Simulation summary

TaRhCo2 (P4/mmm), -2% biaxial strain in the (100) plane by r2SCAN meta-GGA => volume per atom 12 A^3/atom
MgAl10O16 (R3m), +1.6% uniaxial strain along [1-100] by HSE06 hybrid DFT => calculated lowest direct bandgap 6.611 eV, energy relative to the unstrained structure 2.264 meV per atom, longitudinal stress in uniaxial tension (+) or compression (−) 5.154 GPa